When BaAg2VSe2S2 in C2 is calculated with GGA-PBEsol, the energy of formation is -0.8 eV/atom. When K₂SBr₅Cl in I4mm is calculated with PET-MAD-S 1.6+D3(BJ) (machine-learned potential), the energy of formation is -1.1 eV/atom. We ran GGA-PBEsol on Pb2HgSnTe3Se in Pm and found that its energy of formation is -0.3 eV/atom. When TaCoGe (tantalum cobalt germanide) in Pnma is calculated with BLYP (remark: doubtful: it includes the strain energy of another functional's geometry), the energy of formation is -0.2 eV/atom. We ran HSE06 hybrid DFT on LaAgSe2O8 in P-3m1 and found that its energy of formation is -1.3 eV/atom. When PbCd₃Se₂Te₂ in Amm2 is calculated with PET-OMat-S (machine-learned potential), the energy of formation is -0.5 eV/atom. When Hf₂SiAsTe₂ in P4̄m2 is calculated with r2SCAN meta-GGA (remark: doubtful: it includes the strain energy of another functional's geometry), the energy of formation is -0.8 eV/atom. We ran GGA-PBEsol on Ga₃NPSb in Imm2 and found that its energy of formation is 0.0 eV/atom. When Hf2Sn2PtSe10 in Cm is calculated with rVV10, the energy of formation is -0.7 eV/atom. When InGa5Sb3BiAs2 in Pm is calculated with GGA-PBEsol, the energy of formation is -0.1 eV/atom. We ran WC on CaLa₄N₄ (calcium lanthanum nitride) in I4/m and found that its energy of formation is -1.4 eV/atom. We ran PET-OMat-S (machine-learned potential) on CdZnSSe in Pmn21 and found that its energy of formation is -0.7 eV/atom. We ran GGA-PBEsol on Ca₂NbN₃ (calcium niobium nitride) in C2/c and found that its energy of formation is -1.3 eV/atom. We ran HSE06 hybrid DFT on NbV2C in Cmcm (remark: doubtful: it includes the strain energy of another functional's geometry) and found that its energy of formation is -0.5 eV/atom. When MnFe3Co10 in Pm is calculated with MACE-MPA-0 (machine-learned potential), the energy of formation is 0.1 eV/atom. When Hf₂ZrZnP (hafnium zirconium zinc phosphide) in Cmc2₁ is calculated with BLYP (remark: doubtful: it includes the strain energy of another functional's geometry), the energy of formation is -0.5 eV/atom. We ran SCAN+rVV10 on Y2IrSi2 in P4/mbm (remark: doubtful: it includes the strain energy of another functional's geometry) and found that its energy of formation is -1.0 eV/atom. We ran r2SCAN+D3(BJ) on Zn₃GaAlN₄ (zinc gallium aluminum nitride) in Cc and found that its energy of formation is -0.4 eV/atom. We ran vdW-DF2 on Sr₃LaAg₂Zn₂ intermetallic in Cm (remark: doubtful: it includes the strain energy of another functional's geometry) and found that its energy of formation is -0.4 eV/atom. We ran AM05 on LaY2B6 in R-3m and found that its energy of formation is -0.4 eV/atom. When Sc₄TeSe₅ in C2 is calculated with HSE06 hybrid DFT, the energy of formation is -1.8 eV/atom. We ran GGA-PBEsol on Sr₂CaSe₃ (strontium calcium selenide) in Cmcm and found that its energy of formation is -1.9 eV/atom. When MnPdNi₆ intermetallic in P6̄m2 is calculated with GGA-PBEsol, the energy of formation is 0.0 eV/atom. When SrScSn intermetallic in P4/nmm is calculated with r2SCAN+SOC (remark: doubtful: it includes the strain energy of another functional's geometry), the energy of formation is -0.7 eV/atom. We ran WC on La3NPBi in P21/m (remark: doubtful: it includes the strain energy of another functional's geometry) and found that its energy of formation is -1.4 eV/atom. When MgCd₂Te₃ (magnesium cadmium telluride) in Cc is calculated with PET-MAD-S 1.6 (machine-learned potential), the energy of formation is -0.8 eV/atom. We ran r2SCAN meta-GGA on K8Au4P2BiSb in Imm2 and found that its energy of formation is -0.6 eV/atom. When PbO₂ (lead oxide) in C2/m is calculated with TM (remark: doubtful: it includes the strain energy of another functional's geometry), the energy of formation is -0.9 eV/atom. Experimentally, PbO2 (plattnerite, P42/mnm) has a formation enthalpy of -277.4 kJ/mol (298.15 K). When Hf2ZrO in C2 is calculated with r2SCAN meta-GGA, the energy of formation is -1.5 eV/atom. We ran GGA-PBEsol on SbAsP6 in R3 and found that its energy of formation is 0.1 eV/atom. When Y₆PbGeC₂ in Fm3̄m is calculated with WC, the energy of formation is -0.6 eV/atom. We ran GGA-PBEsol on β-Li₃TaO₄ and found that its energy of formation is -2.6 eV/atom.